Within r2SCAN, Co5Ni6Rh in Cmmm is found to have a plasma frequency of 6.28 eV, a rms Fermi velocity of 4.97 ×10⁵ m/s, a resistivity times mean free path of 7.66 ×10⁻¹⁶ Ω m², a lowest plasma frequency of 6.10 eV, a highest plasma frequency of 6.41 eV and a resistivity times mean free path along best axis of 7.41 ×10⁻¹⁶ Ω m².
Within r2SCAN, CaZn$_3$Al$_4$ in No. 123 is found to have a plasma frequency of 5.58 eV, a rms Fermi velocity of 9.02 ×10⁵ m/s, a resistivity times mean free path of 15.2 ×10⁻¹⁶ Ω m², a lowest plasma frequency of 3.86 eV, a highest plasma frequency of 6.26 eV and a resistivity times mean free path along best axis of 12.4 ×10⁻¹⁶ Ω m².
Within r2SCAN, Dy$_2$RhSi$_3$ in No. 194 is found to have a plasma frequency of 2.76 eV, a rms Fermi velocity of 4.79 ×10⁵ m/s, a resistivity times mean free path of 33.5 ×10⁻¹⁶ Ω m², a lowest plasma frequency of 2.70 eV, a highest plasma frequency of 2.79 eV and a resistivity times mean free path along best axis of 30.9 ×10⁻¹⁶ Ω m².
IrPd$_3$In$_4$ in No. 123 was studied in r2SCAN, where its plasma frequency equals 6.10 eV, its rms Fermi velocity equals 9.19 ×10⁵ m/s, its resistivity times mean free path equals 12.8 ×10⁻¹⁶ Ω m², its lowest plasma frequency equals 5.88 eV, its highest plasma frequency equals 6.53 eV and its resistivity times mean free path along best axis equals 12.6 ×10⁻¹⁶ Ω m².
Within r2SCAN, TiCuAuZn in No. 216 is found to have a plasma frequency of 3.78 eV, a rms Fermi velocity of 4.30 ×10⁵ m/s and a resistivity times mean free path of 15.6 ×10⁻¹⁶ Ω m².
Zr$_5$Si$_4$ in No. 193 was studied in r2SCAN, where its plasma frequency equals 3.13 eV, its rms Fermi velocity equals 4.16 ×10⁵ m/s, its resistivity times mean free path equals 21.9 ×10⁻¹⁶ Ω m², its lowest plasma frequency equals 2.31 eV, its highest plasma frequency equals 4.34 eV and its resistivity times mean free path along best axis equals 12.7 ×10⁻¹⁶ Ω m².
Within r2SCAN, Mg2TiFeRh4 in P4/mmm is found to have a plasma frequency of 3.43 eV, a rms Fermi velocity of 5.65 ×10⁵ m/s, a resistivity times mean free path of 25.0 ×10⁻¹⁶ Ω m², a lowest plasma frequency of 3.23 eV, a highest plasma frequency of 3.53 eV and a resistivity times mean free path along best axis of 23.4 ×10⁻¹⁶ Ω m².
La3PTe2 in C2/m was studied in r2SCAN+rVV10, where its plasma frequency equals 3.23 eV, its rms Fermi velocity equals 5.19 ×10⁵ m/s, its resistivity times mean free path equals 25.3 ×10⁻¹⁶ Ω m², its lowest plasma frequency equals 2.73 eV, its highest plasma frequency equals 3.46 eV and its resistivity times mean free path along best axis equals 22.3 ×10⁻¹⁶ Ω m².
Within r2SCAN, RhPtZn$_4$Ge$_2$ in No. 187 is found to have a plasma frequency of 4.85 eV, a rms Fermi velocity of 8.64 ×10⁵ m/s, a resistivity times mean free path of 20.4 ×10⁻¹⁶ Ω m², a lowest plasma frequency of 1.89 eV, a highest plasma frequency of 5.78 eV and a resistivity times mean free path along best axis of 14.8 ×10⁻¹⁶ Ω m².
Within r2SCAN+rVV10, InSnSb in No. 186 is found to have a plasma frequency of 5.08 eV, a rms Fermi velocity of 8.89 ×10⁵ m/s, a resistivity times mean free path of 17.8 ×10⁻¹⁶ Ω m², a lowest plasma frequency of 4.89 eV, a highest plasma frequency of 5.45 eV and a resistivity times mean free path along best axis of 15.7 ×10⁻¹⁶ Ω m².
Within r2SCAN, Ta$_5$Cr$_4$Ru in No. 123 is found to have a plasma frequency of 4.56 eV, a rms Fermi velocity of 4.54 ×10⁵ m/s, a resistivity times mean free path of 11.7 ×10⁻¹⁶ Ω m², a lowest plasma frequency of 3.32 eV, a highest plasma frequency of 5.07 eV and a resistivity times mean free path along best axis of 9.24 ×10⁻¹⁶ Ω m².
UFe2B6 in Immm was studied in r2SCAN, where its plasma frequency equals 2.29 eV, its rms Fermi velocity equals 1.84 ×10⁵ m/s, its resistivity times mean free path equals 20.5 ×10⁻¹⁶ Ω m², its lowest plasma frequency equals 2.10 eV, its highest plasma frequency equals 2.45 eV and its resistivity times mean free path along best axis equals 19.9 ×10⁻¹⁶ Ω m².
Within r2SCAN+U, FeRu$_3$O$_6$ in No. 65 is found to have a plasma frequency of 3.09 eV, a rms Fermi velocity of 3.53 ×10⁵ m/s, a resistivity times mean free path of 21.3 ×10⁻¹⁶ Ω m², a lowest plasma frequency of 2.31 eV, a highest plasma frequency of 4.15 eV and a resistivity times mean free path along best axis of 13.4 ×10⁻¹⁶ Ω m².
Within r2SCAN, PtCu$_2$ in No. 141 is found to have a plasma frequency of 4.86 eV, a rms Fermi velocity of 4.40 ×10⁵ m/s, a resistivity times mean free path of 12.0 ×10⁻¹⁶ Ω m², a lowest plasma frequency of 4.07 eV, a highest plasma frequency of 5.21 eV and a resistivity times mean free path along best axis of 10.6 ×10⁻¹⁶ Ω m².
Within r2SCAN, Pd$_5$HgSe in No. 123 is found to have a plasma frequency of 2.97 eV, a rms Fermi velocity of 4.06 ×10⁵ m/s, a resistivity times mean free path of 26.9 ×10⁻¹⁶ Ω m², a lowest plasma frequency of 2.83 eV, a highest plasma frequency of 3.22 eV and a resistivity times mean free path along best axis of 26.9 ×10⁻¹⁶ Ω m².
Within r2SCAN, NiPtCuGa in No. 47 is found to have a plasma frequency of 4.12 eV, a rms Fermi velocity of 5.46 ×10⁵ m/s, a resistivity times mean free path of 16.7 ×10⁻¹⁶ Ω m², a lowest plasma frequency of 3.40 eV, a highest plasma frequency of 4.90 eV and a resistivity times mean free path along best axis of 13.1 ×10⁻¹⁶ Ω m².
Within r2SCAN, BaCa$_3$Au in No. 221 is found to have a plasma frequency of 2.80 eV, a rms Fermi velocity of 4.26 ×10⁵ m/s, a resistivity times mean free path of 28.2 ×10⁻¹⁶ Ω m² and a spin polarisation of current of 16 %.
La2PtGe in P21/m was studied in r2SCAN, where its plasma frequency equals 2.18 eV, its rms Fermi velocity equals 4.04 ×10⁵ m/s, its resistivity times mean free path equals 44.1 ×10⁻¹⁶ Ω m², its lowest plasma frequency equals 1.36 eV, its highest plasma frequency equals 2.62 eV and its resistivity times mean free path along best axis equals 31.6 ×10⁻¹⁶ Ω m².
BaAu$_2$GaAl in No. 129 was studied in r2SCAN, where its plasma frequency equals 4.45 eV, its rms Fermi velocity equals 5.61 ×10⁵ m/s, its resistivity times mean free path equals 15.3 ×10⁻¹⁶ Ω m², its lowest plasma frequency equals 3.09 eV, its highest plasma frequency equals 4.99 eV and its resistivity times mean free path along best axis equals 12.0 ×10⁻¹⁶ Ω m².
Ba$_2$RuPdGa$_6$ in No. 166 was studied in r2SCAN, where its plasma frequency equals 2.73 eV, its rms Fermi velocity equals 4.02 ×10⁵ m/s, its resistivity times mean free path equals 27.6 ×10⁻¹⁶ Ω m², its lowest plasma frequency equals 2.46 eV, its highest plasma frequency equals 2.85 eV and its resistivity times mean free path along best axis equals 25.5 ×10⁻¹⁶ Ω m².
Within r2SCAN, V$_3$Ni$_4$Ga$_2$ in No. 164 is found to have a plasma frequency of 1.69 eV, a rms Fermi velocity of 1.75 ×10⁵ m/s, a resistivity times mean free path of 32.3 ×10⁻¹⁶ Ω m², a lowest plasma frequency of 1.23 eV, a highest plasma frequency of 1.87 eV and a resistivity times mean free path along best axis of 26.5 ×10⁻¹⁶ Ω m².
Hf$_5$FeSb$_2$ in No. 140 was studied in r2SCAN, where its plasma frequency equals 2.64 eV, its rms Fermi velocity equals 2.70 ×10⁵ m/s, its resistivity times mean free path equals 20.9 ×10⁻¹⁶ Ω m², its lowest plasma frequency equals 2.06 eV, its highest plasma frequency equals 3.53 eV and its resistivity times mean free path along best axis equals 12.4 ×10⁻¹⁶ Ω m².
Sc$_2$Pd$_3$Ag$_3$ in No. 194 was studied in r2SCAN, where its plasma frequency equals 2.67 eV, its rms Fermi velocity equals 3.19 ×10⁵ m/s, its resistivity times mean free path equals 23.9 ×10⁻¹⁶ Ω m², its lowest plasma frequency equals 2.47 eV, its highest plasma frequency equals 3.02 eV and its resistivity times mean free path along best axis equals 18.7 ×10⁻¹⁶ Ω m².
Within r2SCAN+U+rVV10, Cu2CoCl5 in Cm is found to have a plasma frequency of 0.44 eV, a rms Fermi velocity of 2.71 ×10⁵ m/s, a resistivity times mean free path of 737 ×10⁻¹⁶ Ω m², a lowest plasma frequency of 0.05 eV, a highest plasma frequency of 0.69 eV and a resistivity times mean free path along best axis of 325 ×10⁻¹⁶ Ω m².